Relaxed structures from a DFT study of Al on In's site at the P core of the 90° Shockley partial in InP (F-43m)

They can include metastable forms and reference structures, such as a clean host or a free molecule. Learned potentials proposed many of the starting structures, and made any amorphous part.

The defect in the dipole's cell (AlIn287P288, charge -2), relaxed in r2SCAN:
576
Lattice="20.4103 -20.5032 0.021 22.9027 20.5032 -0.0398 0 0 16.707" pbc="T T T"
P 21.218 -17.527 0.032
In 23.611 -16.667 0.027
P 16.27 -14.111 0.034
P 23.506 -14.108 0.013
In 18.686 -13.252 0.028
P 11.417 -10.696 0.041
P 18.669 -10.687 0.016
In 13.838 -9.818 0.016
In 21.082 -9.83 0.008
P 21.132 -7.267 0.001
In 30.657 -6.481 0.002
In 8.953 -6.376 0.029
In 16.331 -6.403 0.002
P 8.856 -3.82 0.029
In 3.965 -2.984 0.024
P 39.669 -0.439 -0.002
In 1.123 0.421 0.025
In 8.194 0.402 0.044
P 36.852 2.915 0.027
In 39.258 3.822 0.016
In 17.38 3.91 -0.014
P 31.888 6.32 0.045
P 24.6 6.418 -0.016
P 17.441 6.453 -0.006
In 34.313 7.21 0.029
In 19.831 7.296 -0.016
In 27.026 7.257 -0.008
P 19.836 9.846 -0.004
P 27.054 9.82 -0.004
In 15.038 10.654 0.016
In 22.234 10.7 -0.012
In 29.477 10.67 0.015
P 29.443 13.236 -0.002
P 22.179 13.254 -0.008
In 17.358 14.101 0.012
In 24.583 14.104 -0.011
P 24.458 16.659 -0.018
In 19.599 17.52 0
P 37.64 -3.859 0.051
P 3.55 -0.445 0.084
In 37.192 0.332 0.086
In 31.883 3.723 0.108
P 14.991 13.194 0.064
In 33.021 -3.029 0.165
In 14.548 0.597 0.193
P 33.446 -0.622 0.602
In 12.061 0.595 1.467
P 12.754 -3.727 1.935
In 12.671 -6.307 2.039
P 30.056 -0.453 2.015
P 22.952 -0.428 2.041
In 25.404 0.436 1.96
P 11.43 3.039 2.015
P 25.709 2.987 2.043
In 28.172 3.805 2.044
In 6.758 3.894 2.041
In 13.79 3.947 2.042
In 9.069 7.285 2.027
P 17.619 -17.519 2.128
In 20.022 -16.66 2.122
P 19.913 -14.101 2.11
P 27.087 -14.061 2.069
In 15.004 -13.309 2.124
In 22.316 -13.246 2.101
P 15.027 -10.715 2.109
P 22.284 -10.687 2.092
P 29.454 -10.678 2.066
In 31.866 -9.883 2.074
In 10.217 -9.781 2.129
In 17.451 -9.84 2.105
In 24.683 -9.82 2.086
P 31.856 -7.352 2.066
P 17.512 -7.268 2.104
P 24.717 -7.265 2.079
P 10.232 -7.19 2.115
In 19.938 -6.409 2.091
In 27.118 -6.41 2.07
P 27.225 -3.853 2.059
P 5.226 -3.822 2.124
P 20.097 -3.847 2.09
In 22.525 -2.968 2.065
In 29.627 -3.006 2.056
In 15.28 -2.931 2.058
In 36.501 -2.881 2.146
P 15.908 -0.444 2.113
In 4.795 0.427 2.15
In 18.279 0.428 2.096
In 40.868 0.427 2.073
P 4.396 2.974 2.088
P 18.508 2.986 2.072
In 35.529 3.588 2.14
In 20.9 3.861 2.068
P 35.494 6.236 2.101
P 21.003 6.418 2.074
P 28.245 6.379 2.07
P 13.843 6.48 2.072
In 30.687 7.211 2.131
In 16.245 7.281 2.082
In 23.406 7.283 2.073
P 16.241 9.824 2.099
P 23.435 9.842 2.079
P 30.708 9.801 2.102
In 18.629 10.689 2.083
In 25.847 10.697 2.081
P 18.574 13.236 2.087
P 25.811 13.258 2.082
In 20.962 14.099 2.081
In 28.228 14.121 2.088
P 20.834 16.646 2.073
In 23.219 17.51 2.069
P 22.874 20.057 2.068
In 34.222 -6.445 2.183
In 7.649 -2.92 2.154
P 35.998 -0.412 2.179
P 32.991 2.678 2.215
P 34.174 -3.92 2.26
P 7.249 -0.38 2.263
Al 32.286 0.329 2.371
P 12.323 -0.423 3.856
In 28.814 0.432 4.023
P 30.676 -4.053 4.109
In 26.091 -2.984 4.144
In 11.645 -2.888 4.094
P 26.429 -0.438 4.117
In 37.408 0.395 4.062
P 14.926 2.974 4.114
In 10.27 3.941 4.115
In 24.507 3.856 4.134
P 10.262 6.483 4.116
P 21.23 -17.521 4.21
In 23.628 -16.664 4.201
P 16.29 -14.096 4.206
P 23.511 -14.107 4.189
In 18.703 -13.244 4.196
In 25.905 -13.249 4.174
P 11.418 -10.704 4.207
P 18.68 -10.683 4.188
P 25.859 -10.696 4.17
In 28.256 -9.862 4.157
In 13.829 -9.785 4.184
In 21.091 -9.829 4.18
P 21.138 -7.27 4.174
P 28.255 -7.321 4.155
P 13.858 -7.195 4.16
In 30.669 -6.57 4.152
In 16.307 -6.371 4.186
In 23.543 -6.399 4.164
In 9.031 -6.246 4.205
P 37.706 -3.871 4.187
P 16.429 -3.806 4.189
P 23.683 -3.845 4.156
P 9.068 -3.638 4.212
In 3.94 -2.993 4.203
In 18.896 -2.965 4.17
P 3.556 -0.448 4.195
P 19.36 -0.433 4.223
P 39.833 -0.438 4.218
In 1.147 0.43 4.183
In 14.719 0.401 4.19
In 21.791 0.44 4.155
P 29.34 2.949 4.17
P 36.898 2.945 4.22
P 22.086 2.992 4.15
P 7.88 3.104 4.151
In 17.312 3.839 4.152
In 39.294 3.845 4.176
P 31.888 6.286 4.225
P 17.408 6.398 4.167
P 24.615 6.42 4.153
In 34.31 7.201 4.173
In 12.658 7.299 4.16
In 19.802 7.264 4.161
In 27.038 7.276 4.151
P 12.646 9.836 4.16
P 19.822 9.819 4.167
P 27.079 9.847 4.164
In 15.047 10.657 4.189
In 22.22 10.685 4.168
In 29.506 10.721 4.177
P 15.019 13.193 4.222
P 22.17 13.239 4.17
P 29.51 13.305 4.17
In 17.39 14.093 4.18
In 24.572 14.095 4.169
P 24.44 16.648 4.164
In 19.661 17.519 4.178
In 32.971 -3.061 4.337
In 31.868 3.677 4.28
In 8.367 0.586 4.392
P 32.305 -0.55 4.841
In 10.852 0.588 5.656
P 30.268 -0.612 5.852
P 29.456 -10.672 6.249
In 27.124 -6.429 6.244
P 27.23 -3.876 6.23
P 20.099 -3.847 6.249
In 29.638 -3.096 6.176
In 22.522 -2.974 6.243
P 36.256 -0.465 6.175
P 22.935 -0.434 6.247
In 25.339 0.465 6.222
P 11.437 3.038 6.178
P 18.484 2.982 6.244
P 25.684 3.009 6.237
In 20.89 3.848 6.235
In 13.826 3.863 6.218
In 28.126 3.865 6.222
P 13.839 6.418 6.229
P 20.997 6.409 6.247
In 9.071 7.284 6.216
In 23.404 7.27 6.241
P 17.626 -17.508 6.315
In 20.032 -16.653 6.304
P 19.914 -14.094 6.29
P 27.088 -14.064 6.277
In 15.071 -13.23 6.289
In 22.32 -13.245 6.279
P 15.052 -10.659 6.271
P 22.285 -10.684 6.271
In 31.86 -9.856 6.27
In 10.218 -9.781 6.289
In 17.477 -9.817 6.274
In 24.684 -9.819 6.255
P 17.527 -7.256 6.261
P 24.719 -7.265 6.252
P 31.853 -7.319 6.268
P 10.231 -7.19 6.289
In 34.238 -6.468 6.323
In 19.95 -6.403 6.26
In 12.67 -6.307 6.271
P 5.205 -3.85 6.282
P 12.742 -3.721 6.275
In 36.532 -3.012 6.269
In 7.615 -2.926 6.278
In 15.247 -2.914 6.299
P 7.002 -0.437 6.326
In 4.633 0.422 6.32
In 18.12 0.436 6.298
In 40.961 0.453 6.288
P 4.386 2.981 6.277
In 35.669 3.832 6.296
In 6.759 3.888 6.267
P 28.232 6.423 6.252
P 35.558 6.4 6.277
In 30.68 7.234 6.282
In 16.23 7.264 6.255
P 16.238 9.812 6.273
P 23.431 9.83 6.254
P 30.705 9.817 6.267
In 18.631 10.669 6.257
In 25.844 10.681 6.252
P 18.588 13.217 6.26
P 25.802 13.241 6.255
In 20.974 14.092 6.267
In 28.217 14.1 6.252
P 20.856 16.643 6.269
In 23.239 17.516 6.266
P 22.962 20.072 6.28
P 34.189 -3.924 6.392
P 15.66 -0.376 6.414
P 33.242 2.917 6.394
In 33.911 0.422 6.637
P 10.582 -0.438 8.033
In 29.148 0.439 8.089
P 26.643 -0.425 8.215
In 25.9 -13.197 8.35
P 25.877 -10.648 8.346
In 28.282 -9.812 8.335
P 28.307 -7.26 8.336
P 13.893 -7.233 8.337
In 23.549 -6.394 8.34
In 30.709 -6.42 8.347
P 30.791 -3.858 8.318
P 16.481 -3.843 8.345
P 23.7 -3.834 8.327
In 18.924 -2.983 8.343
In 26.113 -2.953 8.301
In 11.272 -2.908 8.267
P 19.357 -0.449 8.337
In 21.759 0.448 8.316
In 37.37 0.395 8.259
P 7.938 2.98 8.332
P 22.067 2.997 8.331
P 29.399 2.981 8.275
P 15.006 3.108 8.329
In 10.296 3.895 8.277
In 17.379 3.91 8.338
In 24.486 3.87 8.323
P 10.258 6.443 8.297
P 24.598 6.425 8.338
P 17.441 6.454 8.343
In 12.659 7.257 8.315
In 19.832 7.295 8.34
In 27.022 7.268 8.345
P 12.65 9.797 8.321
P 27.053 9.829 8.349
In 22.236 10.695 8.348
P 29.443 13.239 8.348
In 17.39 14.047 8.349
P 21.234 -17.519 8.397
In 23.625 -16.655 8.386
P 16.283 -14.089 8.386
P 23.519 -14.095 8.369
In 18.701 -13.239 8.379
P 11.416 -10.671 8.389
P 18.677 -10.675 8.368
In 13.842 -9.805 8.366
In 21.091 -9.822 8.358
P 21.139 -7.26 8.352
In 8.953 -6.373 8.38
In 16.331 -6.397 8.354
P 37.691 -3.914 8.363
P 8.855 -3.817 8.381
In 3.975 -2.987 8.389
P 39.773 -0.446 8.354
In 1.173 0.433 8.434
In 8.193 0.403 8.399
P 36.891 2.938 8.385
In 31.891 3.764 8.421
In 39.3 3.85 8.366
P 31.889 6.35 8.379
In 34.311 7.245 8.361
P 19.837 9.845 8.352
In 15.04 10.651 8.359
In 29.477 10.673 8.357
P 15 13.197 8.399
P 22.185 13.248 8.357
In 24.59 14.1 8.351
P 24.468 16.654 8.355
In 19.641 17.5 8.353
P 3.585 -0.445 8.464
In 14.549 0.596 8.547
In 33.2 -3.069 8.572
P 33.936 -0.601 9.16
In 12.061 0.594 9.82
P 35.957 -0.61 10.152
P 12.755 -3.722 10.289
P 30.006 -0.492 10.271
In 25.393 0.446 10.307
P 27.086 -14.06 10.424
P 22.285 -10.684 10.445
P 29.448 -10.68 10.42
In 31.86 -9.896 10.424
In 24.685 -9.82 10.438
P 31.842 -7.363 10.419
P 24.718 -7.265 10.428
In 19.941 -6.404 10.441
In 27.12 -6.418 10.418
In 12.673 -6.301 10.393
P 27.22 -3.862 10.394
P 20.096 -3.843 10.439
In 22.522 -2.965 10.409
In 29.62 -3.034 10.394
In 15.28 -2.928 10.414
P 22.946 -0.424 10.39
P 4.401 2.975 10.449
P 11.43 3.038 10.367
P 18.506 2.989 10.427
P 25.709 2.994 10.392
In 28.171 3.815 10.395
In 6.761 3.896 10.396
In 13.791 3.945 10.395
In 20.898 3.863 10.426
P 35.506 6.312 10.442
P 21.002 6.421 10.432
P 28.245 6.387 10.421
P 13.843 6.478 10.424
In 9.068 7.282 10.379
In 16.245 7.278 10.432
In 23.407 7.282 10.432
P 16.24 9.822 10.447
P 23.436 9.841 10.44
P 30.707 9.817 10.449
In 18.63 10.681 10.443
In 25.849 10.695 10.441
P 25.814 13.256 10.444
In 20.963 14.094 10.444
In 28.233 14.116 10.446
P 20.831 16.647 10.449
In 23.22 17.51 10.436
P 22.854 20.058 10.446
P 17.631 -17.508 10.488
In 20.037 -16.652 10.483
P 19.914 -14.095 10.466
In 15.026 -13.274 10.474
In 22.319 -13.243 10.455
P 15.035 -10.69 10.461
In 10.217 -9.769 10.482
In 17.46 -9.828 10.458
P 17.515 -7.259 10.456
P 10.233 -7.18 10.468
In 34.226 -6.536 10.543
P 5.233 -3.826 10.487
In 36.507 -3.116 10.463
In 7.654 -2.922 10.513
P 15.909 -0.441 10.469
In 4.812 0.43 10.526
In 18.28 0.431 10.455
In 40.85 0.442 10.469
In 35.544 3.706 10.454
In 30.681 7.234 10.47
P 18.573 13.231 10.456
P 7.263 -0.381 10.625
P 33.027 2.879 10.569
P 34.161 -4.007 10.694
In 32.326 0.396 10.879
P 12.325 -0.422 12.211
In 28.822 0.418 12.334
P 26.432 -0.44 12.45
P 23.505 -14.11 12.545
In 25.899 -13.255 12.53
P 18.672 -10.692 12.541
P 25.85 -10.703 12.524
In 28.247 -9.875 12.513
In 13.833 -9.775 12.541
In 21.085 -9.836 12.533
P 21.133 -7.276 12.524
P 28.239 -7.336 12.508
P 13.861 -7.187 12.515
In 30.655 -6.597 12.513
In 16.311 -6.368 12.541
In 23.538 -6.404 12.512
P 30.627 -4.08 12.465
P 16.433 -3.803 12.544
P 23.673 -3.848 12.498
In 18.901 -2.963 12.524
In 26.079 -2.986 12.478
In 11.648 -2.888 12.45
P 39.55 -0.436 12.474
In 14.72 0.402 12.545
In 21.8 0.438 12.515
In 37.05 0.406 12.476
P 29.352 2.941 12.505
P 14.926 2.975 12.469
P 22.088 2.99 12.505
P 36.842 2.963 12.532
P 7.882 3.101 12.505
In 17.312 3.841 12.507
In 39.278 3.825 12.523
In 10.272 3.937 12.468
In 24.511 3.852 12.491
P 17.406 6.4 12.521
P 24.619 6.416 12.509
P 10.26 6.478 12.469
In 34.311 7.226 12.537
In 12.656 7.291 12.512
In 19.8 7.266 12.52
In 27.043 7.271 12.512
P 12.64 9.827 12.511
P 19.819 9.823 12.531
P 27.083 9.842 12.521
In 15.048 10.627 12.548
In 22.218 10.685 12.527
In 29.508 10.717 12.537
P 22.167 13.241 12.534
P 29.514 13.301 12.527
In 17.375 14.078 12.55
In 24.571 14.094 12.528
P 24.437 16.648 12.527
In 19.611 17.527 12.526
P 21.231 -17.523 12.57
In 23.628 -16.665 12.559
P 16.271 -14.112 12.558
In 18.689 -13.256 12.551
P 11.421 -10.685 12.562
In 9.034 -6.248 12.563
P 37.664 -3.873 12.591
P 9.073 -3.64 12.569
In 3.939 -2.995 12.562
P 3.543 -0.451 12.555
P 19.367 -0.431 12.58
In 1.13 0.426 12.556
In 31.848 3.775 12.648
P 31.875 6.355 12.581
P 15.014 13.16 12.596
In 32.922 -3.132 12.766
In 8.376 0.585 12.752
P 32.215 -0.645 13.303
In 10.858 0.589 14.015
P 30.168 -0.662 14.218
In 29.562 -3.152 14.54
P 11.44 3.039 14.533
P 19.895 -14.111 14.644
P 27.083 -14.071 14.631
In 22.302 -13.259 14.633
In 15.063 -13.238 14.649
P 15.05 -10.666 14.625
P 22.269 -10.699 14.625
P 29.445 -10.688 14.604
In 31.85 -9.878 14.625
In 17.474 -9.822 14.629
In 24.667 -9.836 14.609
P 17.527 -7.26 14.615
P 24.693 -7.283 14.604
P 31.829 -7.347 14.629
P 10.234 -7.194 14.648
In 27.096 -6.455 14.598
In 19.95 -6.407 14.613
In 12.672 -6.308 14.629
P 5.208 -3.853 14.636
P 20.104 -3.85 14.602
P 27.161 -3.904 14.577
P 12.745 -3.722 14.631
In 22.529 -2.977 14.597
In 7.617 -2.929 14.633
P 36.041 -0.459 14.615
P 22.958 -0.439 14.601
In 40.773 0.421 14.588
In 25.373 0.45 14.586
P 4.387 2.977 14.631
P 18.484 2.982 14.599
P 25.691 2.998 14.589
In 20.892 3.845 14.59
In 28.137 3.839 14.578
In 6.759 3.882 14.62
In 13.827 3.864 14.573
P 13.838 6.419 14.584
P 20.999 6.407 14.602
P 28.237 6.403 14.608
P 35.551 6.39 14.628
In 9.067 7.272 14.57
In 16.231 7.261 14.613
In 23.406 7.267 14.596
P 16.237 9.807 14.637
P 23.433 9.827 14.608
P 30.705 9.82 14.633
In 18.623 10.683 14.619
In 25.846 10.677 14.608
P 18.568 13.235 14.637
P 25.804 13.237 14.609
In 20.954 14.109 14.617
In 28.219 14.096 14.607
P 20.818 16.664 14.616
In 23.207 17.525 14.61
P 22.83 20.073 14.591
P 17.59 -17.522 14.659
In 20.005 -16.672 14.652
In 10.221 -9.786 14.655
In 34.217 -6.509 14.696
In 36.448 -2.994 14.671
In 15.25 -2.914 14.655
P 7.004 -0.439 14.679
In 4.636 0.419 14.671
In 18.124 0.435 14.653
P 33.192 2.965 14.729
In 35.627 3.819 14.663
In 30.676 7.239 14.667
P 34.141 -3.983 14.788
P 15.663 -0.376 14.769
In 33.638 0.458 15.095
P 10.583 -0.441 16.388
In 29.202 0.4 16.5
In 11.273 -2.91 16.622
P 26.67 -0.438 16.589
P 29.394 2.955 16.635
In 10.297 3.895 16.632
In 25.887 -13.215 16.703
P 25.856 -10.67 16.7
In 28.259 -9.844 16.69
P 28.26 -7.301 16.691
P 13.893 -7.243 16.693
In 23.543 -6.4 16.699
P 30.673 -3.948 16.67
P 16.484 -3.847 16.699
P 23.694 -3.84 16.688
In 18.93 -2.987 16.698
In 26.106 -2.958 16.674
P 19.366 -0.452 16.689
In 21.772 0.441 16.669
P 7.939 2.978 16.686
P 22.072 2.991 16.682
P 15.006 3.109 16.685
In 24.493 3.861 16.676
P 10.258 6.441 16.652
In 12.658 7.257 16.671
P 12.648 9.795 16.678
